Computed values

- orthorhombic yttrium monoaluminate, point defect Pd_Al, 12.5% Pd: DFT-HSE06 lattice constant a 5.428 Å, b 7.372 Å, unit-cell edge length c 5.193 Å, average of the 6 shortest interatomic distances from the doping site 2.050 Å, relative variation of the volume per atom 2.564 %
- Al2 Ir1 Ru3 Ta2 (P4mm, No. 99): DFT-HSE06 (remark: doubtful: it includes the strain energy of another functional's geometry) formation energy per atom -0.86 eV per atom
- Ca1 Ge2 Mn1 Pd1(100) slab (I-4m2, No. 119), 4.1 Å film: DFT-HSE06 DOS within ~0.2 eV of EF 0.345 states/eV per atom, largest local spin magnetic moment μ_spin 4.393 Bohr magnetons
- Mg6 S8 Zr1 (I4/mmm, No. 139), point defect Sb_S (6-fold site), 1 in 16: PET-OMat-S (machine-learned potential) substitutional energy 4.23 eV